We ran r2SCAN meta-GGA on orthorhombic KLiHfTe3 [Cmcm] and found that its density is 5.54 g/cc, its formation energy ΔEcp relative to the most competing phases is 15 meV per atom and its cohesive energy per atom is 3.74 eV per atom.